| compound | experimental value | theory | remark | result |
|---|---|---|---|---|
| cubic ZnTe(110) on top of cubic CdSe(110), lattice match 2 | the interface of ZnTe with CdSe: valence band offset 0.64 eV (in size), conduction band offset 1.35 eV (ZnTe's edge is the higher, film) | HSE06 hybrid DFT | this method missed its lab check | valence-band edge of ZnTe above that of CdSe 0.82 eV; conduction-band edge of ZnTe above that of CdSe 1.47 eV |
| WNi4 contact to AlN(0001) | - | r2SCAN meta-GGA | - | interfacial energy per unit area (γ_int) 2.64 J m-2 |
| Mg2Y contact to 3C-SiC(100) | - | r2SCAN meta-GGA | - | interfacial energy per unit area (γ_int) 1.17 J m-2 |
| In(101)/SrHfO3(001) | - | r2SCAN+rVV10 | this method failed a lab check: a work of adhesion's change between two substrates | W_sep 0.79 J m-2; work of adhesion (limited to the metal's work of cohesion) 0.79 J m-2; contact angle θ 59 ° |